Calculated properties

Calculations on a Cd(Ca) center in CaHfN2 (calcium hafnium nitride) in R-3m, #166 (1 out of 16) with LDA (remark: doubtful: it includes the strain energy of another functional's geometry) yield a substitution energy of 3.36 eV. Calculations on an In(Zr) center in polar orthorhombic zirconia (1 out of 8) with r2SCAN+rVV10 (remark: doubtful: it includes the strain energy of another functional's geometry) yield a substitution energy of 8.07 eV. Calculations on an Y(La) center in LaPtBN in P4/nmm, #129 (1 out of 8) with GGA-PBEsol yield a substitution energy of -0.09 eV. With r2SCAN-L, we obtain for a Pt(Ag) center (site 3 of 4) in Pd-Ag compound Pd3Ag7 in P-1, #2 (1 out of 21) (remark: doubtful: it includes the strain energy of another functional's geometry) a substitution energy of 0.02 eV. With PET-MAD-S 1.6 (machine-learned potential), we obtain for a Bi(Ge) center (site 1 of 3) in La2Cu4Ge3As in P4mm, #99 (1 out of 9) a substitution energy of 0.73 eV. Calculations on a Pt(Ni) center in Sc-Ni-Zn compound Sc3NiZn2 in C2/m, #12 (1 out of 4) with MS1 (remark: doubtful: it includes the strain energy of another functional's geometry) yield a substitution energy of -1.89 eV. Calculations on a N(O) center (4-fold site) in NiCu3O6 (nickel copper oxide) in Cmmm, #65 (1 out of 18) with r²SCAN (remark: doubtful: the cell's symmetry or starting geometry may have kept it from a lower structure) yield a substitution energy of 3.42 eV. With AM05, we obtain for a Ga(Al) center (site 1 of 2) in In5Al2Sb7 (indium aluminum antimonide) in Cm, #8 (1 out of 6) (remark: doubtful: it includes the strain energy of another functional's geometry) a substitution energy of -0.07 eV.